DFT results

α-cristobalite SiO2(101) with 4.9 single silanols per nm², C atom (in C7H12HfN; bonded to H, 2 C and Hf; one of 5 alike) of the adsorbed product of the step O-Hf(C5H5)(NMe2)2* + H2 → O-HfH(C5H5)(NMe2)* + HNMe2 (earlier: HfCp(NMe2)3 binds at O-H and loses NMe2 as HNMe2), coverage 0.61 per nm² / r2SCAN ΔSCF on r2SCAN+rVV10 geometries (remark: not checked against measurements; the product may have lower forms) / C 1s core-level shift with respect to C bound to H, 2 C and Hf in gas-phase CpHf(NMe2)3 0.41 eV / initial-state part of the C 1s shift (relative to C bonded to H, 2 C and Hf in gaseous HfCp(NMe2)3) 0.83 eV / final-state (screening) part of the C 1s shift (relative to C bonded to H, 2 C and Hf in gaseous HfCp(NMe2)3) -0.42 eV
Ru(0001)-p(2×2)-O (θ = 1/4, hcp sites), C atom (bonded to 2 H, C and Ru, and to Ru of the surface) of intact adsorbed (2,4-dimethylpentadienyl)(ethylcyclopentadienyl)ruthenium, adsorption density 0.99 nm⁻² / PBEsol ΔSCF on r2SCAN+rVV10 geometries (remark: not checked against measurements) / core-level C 1s binding-energy shift (relative to C bonded to 2 H, C and Ru in gaseous Ru(EtCp)(dmpd), after adding the adsorbate-free surface's work function) 0.26 eV
a-Si3N4 surface at coverages of 4.3 nm⁻² for NH2 and 4.3 nm⁻² for NH, C atom (in C7H6O; bonded to H and 2 C; one of 5 alike) of reacted benzaldehyde (inserted into a surface Si-N bond), adsorption density 0.86 nm⁻² / r2SCAN ΔSCF on r2SCAN+rVV10 geometries (remark: not checked against measurements; one small patch, and a learned potential made the glass; the surface is metastable, as it has a lower form; other products may be lower) / core-level C 1s binding-energy shift (relative to C bonded to H and 2 C in gaseous benzaldehyde, 1.38 and 1.39 Å from its heavy neighbours) -1.17 eV / initial-state part of the C 1s shift (relative to C bonded to H and 2 C in gaseous benzaldehyde, 1.38 and 1.39 Å from its heavy neighbours) -0.24 eV / final-state (screening) part of the C 1s shift (relative to C bonded to H and 2 C in gaseous benzaldehyde, 1.38 and 1.39 Å from its heavy neighbours) -0.93 eV
HfO2(-111) (monoclinic, hydroxylated, 2.3 terminal OH nm⁻² + 2.3 bridging OH nm⁻²), C atom (in C11H13Hf; bonded to H, 2 C and Hf; one of 10 alike) of the adsorbed product of the step O-H* + HfCp2Me2 → O-Hf(C5H5)2Me* + CH4, adsorption density 0.76 nm⁻² / r2SCAN ΔSCF on r2SCAN+rVV10 geometries (remark: not checked against measurements; the product may have lower forms) / core-level C 1s binding-energy shift (relative to C bonded to H, 2 C and Hf in gaseous HfCp2Me2) -0.51 eV / initial-state part of the C 1s shift (relative to C bonded to H, 2 C and Hf in gaseous HfCp2Me2) 0.35 eV / final-state (screening) part of the C 1s shift (relative to C bonded to H, 2 C and Hf in gaseous HfCp2Me2) -0.86 eV
clean (010) face of orthorhombic NiSi (Pnma, shortest axis b), C atom (bonded to 3 H and Si; one of 3 alike) of intact adsorbed SiHMe3, adsorption density 0.89 nm⁻² / r2SCAN ΔSCF on r2SCAN+rVV10 geometries (remark: not checked against measurements; the thin slab distorts; the surface is metastable, as it has a lower form; the hole is probably overscreened in this small cell) / core-level C 1s binding-energy shift (relative to C bonded to 3 H and Si in gaseous SiHMe3, after adding the adsorbate-free surface's work function) -0.72 eV / final-state (screening) part of the C 1s shift (relative to C bonded to 3 H and Si in gaseous SiHMe3, after adding the adsorbate-free surface's work function) -1.59 eV
nitrided SiO2 on the polar faces of 4H-SiC, C atom (bonded to 4 Si at 1.88 to 1.93 Å; 0.7 Å into the 4H-SiC from the interface at the C face (000-1) of 4H-SiC) in a stack / r2SCAN ΔSCF on HSE06 geometries (remark: atoms' shifts narrowly missed their lab check; one small model of the interface) / ΔBE(C 1s) vs. the 4H-SiC interior mean 0.66 eV
bare Al(111), C atom (bonded to H and 2 C) of intact adsorbed acetylacetone (enol), coverage 0.91 per nm² / r2SCAN ΔSCF on r2SCAN+rVV10 geometries (remark: not checked against measurements) / core-level C 1s binding-energy shift (relative to C bonded to H and 2 C in gaseous Hacac, after adding the adsorbate-free surface's work function) -1.97 eV / initial-state part of the C 1s shift (relative to C bonded to H and 2 C in gaseous Hacac, after adding the adsorbate-free surface's work function) 0.34 eV / final-state (screening) part of the C 1s shift (relative to C bonded to H and 2 C in gaseous Hacac, after adding the adsorbate-free surface's work function) -2.31 eV
bare TiN(100), C atom (in C6H18N3Sn; bonded to 3 H and N; one of 6 alike) of reacted Sn(NMe2)4 (split into C6H18N3Sn (on Ti) and C2H6N (on Ti)), coverage 0.86 per nm² / r2SCAN ΔSCF on r2SCAN+rVV10 geometries (remark: not checked against measurements; other products may be lower; the hole is probably overscreened in this small cell) / C 1s binding energy shift with respect to C bound to 3 H and one N in gas-phase TDMASn after adding the work function of the adsorbate-free surface -2.04 eV / final-state (screening) part of the C 1s shift (relative to C bonded to 3 H and N in gaseous Sn(NMe2)4, after adding the adsorbate-free surface's work function) -1.84 eV